SrLu2Hf4S12 in C2/m | r2SCAN+rVV10 | density ρ: 5.53 g/cm^3 | decomposition energy ΔE_d (compound minus competing phases): 20 meV atom⁻¹ | atomisation energy per atom: 5.96 eV/atom